Compound	Case	Theory	Remark	Log10 of the rate of crossing the barrier in s⁻¹ (from the gas at 1 Torr, per free site, 25 °C)	Log10 of the rate of crossing the barrier in s⁻¹ (from the gas at 1 Torr, per free site, 250 °C)	Log10 of the rate of crossing the barrier in s⁻¹ (from the gas at 1 Torr, per free site, 600 °C)	Log10 of the rate constant of crossing the barrier in s⁻¹ (from the adsorbed state, 25 °C)	Log10 of the rate constant of crossing the barrier in s⁻¹ (from the adsorbed state, 250 °C)	Log10 of the rate constant of crossing the barrier in s⁻¹ (from the adsorbed state, 600 °C)
α-SiO2 (quartz) (10-10) with 7.6 vicinal Si–OH per nm²	etch step (*O)SiF3 + HCl(g) → *OH + SiClF3(g) (HCl breaking the last Si-O back bond; once the site has reacted with 2 HF), in-plane cell area of 1.31 nm²	transition-state theory on HSE06-D3(BJ)//r²SCAN+rVV10 with a CCSD(T) cluster correction	r2SCAN+rVV10 missed its lab check on barriers; a higher saddle may lie on the way	-19.9	-10.6	-5.6	-15.6	-3.8	2.4